DFT results

Calculations on CoPtPdRu (space group Pmmm, No. 47) with PET-OMat-S (machine-learned potential) yield a formation energy of 0.1 eV/atom.
With DFT-LDA, we obtain for ordered WTaGe0.5Si3.5 (space group Pm, No. 6) (remark: doubtful: it includes the strain energy of another functional's geometry) a formation energy of -0.4 eV/atom.
With DFT (PBE), we obtain for Ca3PCl3 (space group Pm-3m) a formation energy of -2.0 eV/atom.
With PBE+U, we obtain for La3Cr5PbO14 (space group P321, No. 150) a formation energy of -2.5 eV/atom.
With PBE+U, we obtain for LiNi2P2O8 (space group P2_1/c, No. 14) a formation energy of -2.2 eV/atom.
With PET-OMAD-S+D3(BJ) (machine-learned potential), we obtain for SnSiC2 (space group P63mc) a formation energy of 0.4 eV/atom.
With AM05, we obtain for Li2RhAlO4 (space group P-3m1, No. 164) a formation energy of -1.7 eV/atom.
Calculations on HfGeO4 (space group Pc, No. 7) with DFT-LDA yield a formation energy of -3.0 eV/atom.
With PET-OMAD-S (machine-learned potential), we obtain for ordered Ti0.5Zr0.5N (space group P-6m2, No. 187) a formation energy of -1.8 eV/atom.
With DFT (PBE), we obtain for CdHg4S4Te (space group R3m) a formation energy of -0.2 eV/atom.
With r2SCAN+D3(BJ), we obtain for WPtSe2Te2 (space group P3m1, No. 156) a formation energy of -0.1 eV/atom.
With DFT (PBEsol), we obtain for WV3Si2Ge2 (space group Pm, No. 6) a formation energy of -0.2 eV/atom.
Calculations on In3PAs2 (space group P3m1, No. 156) with DFT-LDA yield a formation energy of -0.2 eV/atom.
Calculations on Mo3ReS6Se2 (space group P-6m2, No. 187) with PBE+D3(BJ) yield a formation energy of -0.8 eV/atom.
Calculations on Hf3MoN4 (space group Imm2, No. 44) with PET-OMat-S (machine-learned potential) yield a formation energy of -1.4 eV/atom.
With optB88-vdW, we obtain for Zn6SSe5 (space group Cm, No. 8) a formation energy of -0.7 eV/atom.
With SevenNet-l3i5 (machine-learned potential), we obtain for SiO2 (space group I-4m2, No. 119) a formation energy of -2.8 eV/atom. When SiO2 (phase not stated) is measured, the formation enthalpy is -217.7 kcal/mol (298 K, crystalline).
Calculations on alpha-AgF2 with DFT-LDA (remark: doubtful: it includes the strain energy of another functional's geometry) yield a formation energy of -1.2 eV/atom. As measured, it has a formation enthalpy of -86 kcal/mol (298 K).
Calculations on ordered Ge0.5Si0.5O2 (space group P2, No. 3) with SevenNet-0+D3(BJ) (machine-learned potential) yield a formation energy of -2.3 eV/atom.
With DFT (PBE), we obtain for Ti3VWC5 (space group R3m, No. 160) a formation energy of -0.6 eV/atom.
With DFT (PBE), we obtain for ordered In0.5Ga0.5As0.5Sb0.5 (space group P222_1, No. 17) a formation energy of -0.2 eV/atom.
With MACE-MPA-0 (machine-learned potential), we obtain for PbMgSSe (space group Pmm2, No. 25) a formation energy of -0.8 eV/atom.
Calculations on In5AlSb6 (space group Cm) with DFT (PBE) yield a formation energy of -0.1 eV/atom.
Calculations on TaNb2WSi4 (space group R3m) with DFT (PBE) yield a formation energy of 0.0 eV/atom.